First-principles data

Within HSE06, TaCsS3 [P21] is found to have a theoretical band gap of 1.21 eV.
AuGd15Ca8O32 [C2/m] was studied in HSE06, where its theoretical band gap equals 3.05 eV.
Within r2SCAN, FeV3N4 [P63/mmc] is found to have a theoretical band gap of 0.00 eV.
Within r2SCANh, Ta4AgLu11O28 [P1] (spin polarisation off) is found to have a theoretical band gap of 1.91 eV.